DFT (PBE) gives the (100) face of orthorhombic Ru₃Co (space group Imm2) (4.0 Å slab) (remark: doubtful: it includes the strain energy of another functional's geometry) a specific surface energy of 3.13 J/m2.
DFT (PBEsol) predicts that V3Sb2 (space group R-3m) has an E_form of -0.20 eV per atom.